Computed values

| formula | space group | functional | phonon-limited basal-plane resistivity at 300 K [micro-ohm cm] | ρph(300 K) along c [micro-ohm cm] | total EPC strength λ | electronic mean free path ℓ at 300 K [nm] |
|---|---|---|---|---|---|---|
| AuCu6Si | P-6m2, hexagonal | DFT-r2SCAN | 11.56 | 6.710 | 0.282 | 13.65 |